Calculated properties

formation of Si(CH$_{3}$)$_{3}$(N(CH$_{3}$)$_{2}$) and AlH(CH$_{3}$)$_{2}$ by gas-phase ligand metathesis of SiH(CH$_{3}$)$_{2}$(N(CH$_{3}$)$_{2}$) with Al(CH$_{3}$)$_{3}$ by ωB97M-V//ωB97X-D3(BJ) → ratio of the Eckart tunneling-corrected to the uncorrected rate constant for the highest TS at 100 °C 1, ratio of the Eckart tunneling-corrected to the uncorrected rate constant for the highest TS at 200 °C 1, ratio of the Eckart tunneling-corrected to the uncorrected rate constant for the highest TS at 300 °C 1, ratio of the Eckart tunneling-corrected to the uncorrected rate constant for the highest TS at 400 °C 1
magnesium at the Σ9 (114)[1$\bar{1}$0] symmetric tilt grain boundary in bcc tungsten, area per solute atom of 0.85 nm² by r2SCAN meta-GGA (remark: only its sign was checked against measurements) → change in ideal work of separation per segregant atom, Rice-Wang thermodynamic model, segregant remaining at its as-fractured site (negative if embrittling) -1.07 eV, ΔW$_{sep}$ per unit area, no solute redistribution after cleavage -0.20 J/m²
chlorine incorporated in place of oxygen in an amorphous oxide of In, Ga and Zn in the atomic ratio 10:1:1 by HSE06 hybrid DFT (remark: a learned potential made the glass; not checked against measurements; a lower hop is often missed; one hop doesn't show how mobile it is) → std. dev. over sites of the minimum single-hop Cl migration energy, charge state +1 0.78 eV
MnCl2(10-14), reaction Mn* + 2 Cl* + PF3(g) → Mn vacancy + MnCl2(PF3)(g) at a top Mn atom (originally bonded to 5 Cl), 1.58 nm² cell by rev-vdW-DF2//r2SCAN+rVV10 (remark: not checked against measurements) → energy change of the overall reaction per etched atom 2.07 eV
bare (10$\bar{1}$0)-oriented wurtzite ZnO surface, etch step *ZnBr + *O + HBr(g) → *ZnBr-Br + *O-H, where Br is shared with Zn (HBr splitting its H-Br bond; once the site has reacted with 1 HBr), lateral cell size: 1.34 nm² by r2SCAN+rVV10 → vacuum-referenced highest occupied eigenvalue of the slab prior to the step -6.03 eV, slab conduction band minimum (CBM) including surface states, relative to vacuum, before reaction -4.77 eV, Δμ$_{z}$ per cell (surface with adsorbed products − initial surface, z pointing out of the surface) -0.22 e Å
adsorbed Si$_{3}$H$_{8}$ on the Si-terminated CoSi$_{2}$(111) slab with a preadsorbed acac coverage of 3.4 nm⁻², 1.49 nm² cell, acac: acetylacetonate by rev-vdW-DF2 (remark: the layer has a lower arrangement that the search missed) → longest silicon-hydrogen bond length in the adsorbate 1.50 angstrom, Si–Si bond length in the adsorbate 2.35 angstrom
SiO$_{2}$(0001) (α-quartz, 9.7 geminal SiOH/nm²), etch step (*O)SiF3 + CH3F(g) → *OCH3 + SiF4(g) (CH3F breaking the last Si-O back bond; once the site has reacted with 1 HF), lateral cell size: 1.44 nm² by rev-vdW-DF2//r2SCAN+rVV10 (remark: not checked against measurements; other bonds change too) → net energy change from isolated reactants to isolated products 0.25 eV, energy change on forming the adsorbed products from the separated reactants 0.03 eV
interstitial O near the interface of SiO2 on 4H-SiC(11-20), 1.0 Å into the amorphous SiO2 from interface 2, bonded to 2 Si at charge +2, bonded to 2 Si at charge -2 by HSE06 hybrid DFT (remark: one site in one model; its rebonding leaves an atom further out short of a bond) → total spin magnetic moment (q = -1) 1 μB, d(O–Si), shortest bond of the O atom, q = -1 1.615 angstrom, IAO charge on the oxygen atom (q = -1) -0.92 e, max. Hirshfeld spin per atom (C, q = -1) 0.57 μB
HfZrO4 (Pc), C on O's site next to Si on Hf's site, polar orthorhombic phase, Hf and Zr in alternate (001) planes, charge -1, spin 1/2, on the O site with 2 Hf and 2 Zr at a mean 2.19 Å, about C1 symmetry, nucleus: Zr with 6 O at 2.04 to 2.28 Å and 1 C at 2.33 Å, 2.33 Å from the atom with the most spin by DD-PBE0 on HSE06 geometries (remark: this charge is never the stable one) → ⁹¹Zr quadrupole coupling constant C$_{Q}$ -16.8 MHz, Voronoi spin population of the atom 0.055 electrons
Sc at the coincidence boundary between Mo (001) and TiN (001), solute replacing Mo, d = 1.2 Å from the interface plane, solute density 1/0.79 nm⁻², coincidence cell 8:9, twist 45°, ε(TiN) = -0.7%, -0.7% by r2SCAN meta-GGA (remark: not checked against measurements; an idealized interface, with no sites tried inside the TiN) → impurity segregation energy with respect to the substitutional position in bulk Mo (negative = attractive) -0.72 eV
reaction IrCp(CO)2* → Ir(cyclo[CCHCHCHCH])(CO)2* + H* on Ir(211) precovered with 7.7 CO per nm², periodic surface cell of 1.82 square nanometres by rev-vdW-DF2 (remark: this method missed its lab check on clean surfaces' barriers; an adsorbate's ring lies on the surface, and has nearly left its metal; an adsorbed state may be short-lived) → E$_{a}$ from the adsorbed reactant 0.90 eV
In-Ga-Zn oxide (amorphous, 2:3:1 metal atomic ratio), Zn atom (bonded to 4 O at 1.98 to 2.03 Å), sample 5, generated by quenching, no defect introduced by r2SCAN with semicore states (remark: such values missed their lab check; a learned potential made the glass; the sign means little, as η is near 1) → ⁶⁷Zn quadrupolar coupling constant C_Q 14.0 MHz
gaseous Hf(NH2)(NMe2)3, name: amidotris(dimethylamido)hafnium by binary-encounter-Bethe (BEB) theory on G0W0 levels//ωB97X-D3(BJ) (remark: not checked against measurements) → total electron impact ionisation cross-section at 8 eV 0.0140 Å², total electron impact ionisation cross-section at 10 eV 1.21 Å², total electron impact ionisation cross-section at 12 eV 2.86 Å², total electron impact ionisation cross-section at 15 eV 6.34 Å², total electron impact ionisation cross-section at 20 eV 14.0 Å², total electron impact ionisation cross-section at 30 eV 24.6 Å²
baddeleyite-type HfO$_{2}$, P replacing O ($\mathrm{P_{O}}$), 3-fold O site, q = -1, P relaxed off-site, 1e20 cm⁻³ defects, no phonon-carrier scattering, isotropic average by r2SCAN + T-matrix and Boltzmann transport (remark: this method missed its lab check on dopants that give free carriers; the defect's scattering is probably a little low; the host's anharmonic force constants fit less well than usual) → lattice thermal conductivity κ$_{L}$ at 200 K 14.4 W m⁻¹ K⁻¹, lattice thermal conductivity κ$_{L}$ at 400 K 7.87 W m⁻¹ K⁻¹, lattice thermal conductivity κ$_{L}$ at 600 K 5.61 W m⁻¹ K⁻¹
surface-hydroxylated anatase TiO$_{2}$(001) (4.7 OH_t/nm²), O atom (in C6H18N3O3Ti; bonded to O and C, and to Ti of the surface) of the adsorbed product of the step O-Ti(NMe2)3* + O3 → O-Ti(NMe2)2(NMeCH2-OOOH)* (earlier: Ti(NMe2)4 binds at O-H and loses NMe2 as HNMe2), surface coverage 0.78 nm⁻² by HSE06 ΔSCF on r2SCAN+rVV10 geometries (remark: not checked against measurements; the real surface's full reconstruction is left out; the product may have lower forms; less sure, as electrons probably drifted into a level that the hole pulls down) → BE(O 1s) − BE(O 1s, O bonded to O in O$_{3}$ gas) -2.89 eV
HfSiO4 (I41/amd), F on O's site next to a vacancy of O, charge -2, spin 1/2, about Cs symmetry, nucleus: F with 2 Hf at 2.06 to 2.23 Å, part of the defect, 4.36 Å from the atom with the most spin by r2SCAN on HSE06 geometries (remark: in a test radical the isotropic part was over 25% off the all-electron value) → ¹⁹F isotropic hyperfine interaction A$_{iso}$ -35.6 MHz, axial component b of the fluorine-19 hyperfine interaction (A∥ = a$_{iso}$ + 2b) -3.01 MHz
aq. Br$_{2}$ oxidation of Ga(OH)$_{2}$(H$_{2}$O)-AsH$_{2}$ (Ga-As bond, GaAs cluster model), 1 M etchant, 3 extra explicit solvent waters, competing path to the lowest found, oxidation in multiple steps by LC-ωPBE-D3(BJ)/SMD//B3LYP-D4 (remark: this method missed its lab check; rough, as a constrained structure stands in for a saddle; the metal has fewer neighbors than in many solids, so may react far more easily than its film; the metal may hold too few waters; ωB97M-V's barriers on metals are below measured ones) → maximum Gibbs energy rise from the reactants or any minimum to a later transition state at 25 °C 24.2 kJ/mol
gaseous Pt(PF3)2, name: bis(trifluorophosphine)platinum by binary-encounter-Bethe (BEB) theory on G0W0 levels//ωB97X-D3(BJ) (remark: not checked against measurements) → total electron-impact ionization cross section at the peak 19.0 Å², electron kinetic energy at the ionisation cross-section peak (E$_{peak}$) 94 eV
amorphous oxide of In and Ga in the atomic ratio 1:2, In atom (neighbours O at 2.06, 2.15, 2.18, 2.19, 2.20 and 2.29 Å; nearest metal Ga at 3.00 Å; 3.15 Å from the defect) at interstitial H (charge +1; as a hydroxyl; nearest metals Ga at 2.5 Å, Ga at 2.6 Å, Ga at 2.8 Å, Ga at 2.9 Å and In at 3.1 Å) by r2SCAN meta-GGA (remark: not checked against measurements; a learned potential made the glass; includes a lasting rearrangement of the glass; without the cell's charged background, about 0.2 eV higher per unit of positive charge; with the core hole its sign may differ) → In 1s BE shift (initial state only) vs. mean In BE of the defect-free film -0.21 eV, defect-induced initial-state shift in the In 1s binding energy of the same atom 0.37 eV
polar orthorhombic HfO$_{2}$ (space group 29) with cation-site Gd at 12.5% and compensating O vacancies on 3.12% of the O sublattice, (111) thin film, in-plane biaxial strain 0%, one Hf$_{28}$Gd$_{4}$O$_{62}$ quasirandom supercell, homogeneous ferroelectric switching with the path passing through the tetragonal polymorph by HSE06 on r2SCAN+rVV10 geometries (remark: not checked against measurements; the tetragonal structure is distorted) → energy barrier to polarisation reversal, ΔE$_{b}$ 42.7 meV per formula unit
gaseous tantalum pentachloride (TaCl5), Cl atom (bonded to Ta; Cl-Ta 2.27 Å; one of 3 alike), isolated molecule by all-electron r2SCAN ΔSCF on r2SCAN+rVV10 geometries (remark: its lab check passed, but lacked some of these elements) → Cl 2p3/2 core-electron binding energy shift (ΔCEBE) relative to Cl bound to H in an isolated HCl molecule -1.10 eV
ZnS (P6$_{3}$mc, No. 186), wurtzite phase, under uniaxial tensile stress in the [2$\bar{1}$$\bar{1}$0] direction by r2SCAN meta-GGA → volume change at 15% tensile strain 4.2 %, volume change at 17.5% tensile strain 4.3 %, volume change at 20% tensile strain 4.3 %, volume change at 22.5% tensile strain 4.2 %, volume change at 25% tensile strain 4.1 %, volume change at 27.5% tensile strain 3.6 %
C (Fd$\bar{3}$m, No. 227), vacancy–As defect pair ($\mathrm{V_{C}}$–$\mathrm{As_{C}}$), total spin moment of 2 μB in the +1 charge state and 1 μB in the 0 charge state by HISS (remark: such values missed their lab check) → energy released on relaxing charge state +1 from the equilibrium geometry of charge state 0 to its own 0.12 eV, Huang–Rhys factor on the q = +1 potential energy surface, starting from the q = 0 structure 3.9, effective mode energy in charge state +1, one-dimensional +1/0 configuration coordinate 30 meV, energy released on relaxing charge state 0 from the equilibrium geometry of charge state +1 to its own 0.23 eV, Huang–Rhys factor on the q = 0 potential energy surface, starting from the q = +1 structure 5.7, effective mode energy in charge state 0, one-dimensional +1/0 configuration coordinate 40 meV
perovskite SrZrO$_{3}$:Mg,Ta (1 Mg_Zr + 2 Ta_Zr per 8 f.u.), most stable configuration found, fully relaxed, P$\bar{1}$ symmetry, pseudocubic a ≤ b ≤ c by DFT-LDA (remark: the same calculation in PBEsol on the r2SCAN+rVV10 structure missed its lab check) → electronic dielectric constant along a 4.63, high-frequency dielectric constant along b 4.61, high-frequency dielectric constant along c 4.64